Formula & Space group & System & Theory & DOS near EF (about ±0.4 eV) [states/eV per atom] \\
\hline
Zn3Ga3Al & R-3, rhombohedral & He_i^{0} center, cell size N_atoms = 28 & optPBE-vdW & 0.292 \\